Calculated properties

Q: What does HSE give for Pb3WO6 in C2/m, #12?
A: The density is 9.579 g/cm³, the mean nearest-neighbour distance is 2.074 Å, the cell parameter a is 9.977 Å, the cell parameter along the b axis is 5.789 Å, the unit cell dimension c is 6.385 Å and the angle between the a and c axes of the conventional cell is 122.1 °.

Q: What does DFT-LDA give for ordered Hf0.25Zr0.75S0.25Te1.75 in P3m1, #156?
A: The electronic density of states near the Fermi level (within about 0.4 eV) is 0.359 states/eV per atom.